Computed values

compound; symmetry; case; experiment; method; remark; result
Au₄Sn; No. 87; -; -; r2SCAN-L; doubtful: it includes the strain energy of another functional's geometry; formation energy per atom 0.01 eV per atom
Mg₂CuZnO₄; No. 25; -; -; rVV10; -; formation energy per atom -1.88 eV per atom
BaYCa2Pt; P4/mmm; -; -; PET-OMat-S (machine-learned potential); -; formation energy per atom -0.45 eV per atom
NaScCdCl6; P3; -; -; HSE06; -; theoretical band gap 3.89 eV
TaS₂IBr; No. 2; -; -; vdW-DF3-opt2; -; volume per atom 26.2 Å3/atom
Pd₃Ni₃Ge₂Si; No. 189; -; -; PBEsol; -; formation energy per atom -0.57 eV per atom
Mg2HgZn2Te5; R3m; -; -; HSE06; -; volume per atom 32.2 Å3/atom
BeZn₅SSe₅; No. 6; -; -; B1WC; -; theoretical band gap 2.60 eV
Ba₈Sb₃As; No. 38; -; -; PBEsol; -; formation energy per atom -0.89 eV per atom
TaZr₂S₆; No. 164; -; -; rVV10; -; mean density of states in a window of roughly ±0.2 eV centred on EF 0.338 states/eV per atom
TiAuIn2; P4/mmm; -1.2% uniaxial strain along [001]; -; PET-OMat-S (machine-learned potential); -; "strain energy Es 0.855 meV atom⁻¹; uniaxial stress (+ tensile, − compressive) -1.027 GPa"
MgTaCu₂; No. 123; -; -; r2SCAN; -; "mean density of states in a window of roughly ±0.2 eV centred on EF 0.566 states/eV per atom; avg. Fermi velocity vF 5.951 10⁵ m/s; directionally averaged bare plasma frequency 6.437 eV; Drude ħω_p (ab-plane component) 6.903 eV; intraband plasma frequency ωp (E ∥ c) 5.386 eV; direction-averaged ρλ 8.206 10⁻¹⁶ Ω m²"
InGaZnO₄; No. 160; uniaxial strain ε = -4.5% along [112̄0]; unstrained InGaZnO4 (phase not stated): band gap 3.4 eV; AM05; -; theoretical band gap 1.13 eV
MgCu₂Zn; No. 123; -; -; r2SCAN; -; ρ0λ along c 7.932 10⁻¹⁶ Ω m²
BaLaIr₂Ge₂; No. 99; -; -; r2SCAN+SOC; -; volume per atom 24.2 Å3/atom
Ta₄Cr₃RuN₄; No. 107; -; -; PBEsol; -; "polycrystalline transverse sound velocity 3.722 km s⁻¹; elastic-constant Debye temperature TD 552.9 K"
Zr₂AuCu; No. 123; -; -; PET-OMat-S (machine-learned potential); doubtful: it relaxed to a cell whose proportions differ from the given one's by over 8%; "modulus of rigidity (Hill average) 18.17 GPa; Hill-averaged Young's modulus 51.86 GPa; Poisson's ratio from the Hill-averaged bulk and shear moduli 0.427; longitudinal sound velocity vl (polycrystalline) 3.820 km s⁻¹; polycrystalline transverse sound velocity 1.362 km s⁻¹; elastic-constant Debye temperature TD 173.4 K"
Sr₂BiSbO₆; No. 148; -; -; SCAN+rVV10; -; formation energy per atom -2.29 eV per atom
GaTaO₄; No. 65; -; -; HISS; -; frequency of the lowest Γ-point optical mode (negative values denote imaginary frequencies) 108.6 1/cm
CaPtMnSi2; I-4m2; -; -; HSE06; -; "mean density of states in a window of roughly ±0.2 eV centred on EF 0.327 states/eV per atom; spin polarisation near the Fermi level 25.77 %; modulus of rigidity (Hill average) 56.57 GPa; Hill-averaged Young's modulus 143.5 GPa; elastic modulus C11 169.1 GPa; elastic modulus C12 52.84 GPa"
BaZnOSe; No. 156; -; -; PET-MAD-S 1.6 (machine-learned potential); -; bulk modulus 56 GPa
V3PtB4; Pmmm; -; -; PBEsol; -; bulk modulus 283 GPa
Fr₂Se₂S; No. 36; -; -; r2SCAN; doubtful: the cell and its end members may not have kept one structure; ΔH_mix relative to Fr₂Se₃ (Cmc21) and Fr₂S₃ (Cmc21) 26.86 meV atom⁻¹
WTiSi₃C₅; No. 156; uniaxial strain ε = -0.8% along [112̄0]; -; SCAN+rVV10; -; volume per atom 11.3 Å3/atom
NaS; R3m; -; -; GW (G0W0@HSE06); -; theoretical band gap 3.59 eV
BaPdCuGa; No. 160; -1.5% isotropic strain within the (0001) plane; -; AM05; -; volume per atom 22.3 Å3/atom
TaNb₅AsSb₅; No. 44; -; -; r2SCAN; -; mean density of states in a window of roughly ±0.4 eV centred on EF 0.338 states/eV per atom
CdIn₂GeN₄; No. 121; -; -; r2SCAN; -; "a 4.969 angstrom; lattice parameter c 9.274 angstrom; volumetric mass density 6.826 g/cm^3; average nearest-neighbour interatomic distance 1.992 angstrom"
Mg₄CuAg₃Sb₄; No. 215; -; -; PBEsol; -; "longitudinal sound velocity vl (polycrystalline) 4.079 km s⁻¹; polycrystalline transverse sound velocity 2.023 km s⁻¹; elastic-constant Debye temperature TD 241.9 K"
TiPd₄; No. 87; -; -; MACE-MPA-0 (machine-learned potential); -; bulk modulus 162 GPa
KTlGeCl₆; No. 216; -; -; PET-OMat-S (machine-learned potential); -; volume per atom 28.2 Å3/atom
YCu₃Al₂; No. 191; -; -; r2SCAN; -; "mean density of states in a window of roughly ±0.2 eV centred on EF 0.417 states/eV per atom; directionally averaged bare plasma frequency 5.429 eV; Drude ħω_p (ab-plane component) 5.199 eV; intraband plasma frequency ωp (E ∥ c) 5.862 eV; direction-averaged ρλ 11.18 10⁻¹⁶ Ω m²; ρλ perpendicular to the c-axis 11.43 10⁻¹⁶ Ω m²"